Computed values

| compound | space group | functional | E_form [eV atom⁻¹] |
|---|---|---|---|
| monoclinic MgGa₂Se₃Te | #5 | r2SCAN meta-GGA | -0.8 |